Computed values

According to GFN1-xTB (tight binding), Sn₅Ge [F222] (-3% (001) biaxial strain) has a total energy per atom referenced to zero strain of 22.11 meV/atom and a mean in-plane stress (negative in compression) of -5.577 GPa.